First-principles data

At the r2SCAN level, monoclinic Zr₃TiN₄ (C2/m) shows an energy of formation of -1.90 eV/atom.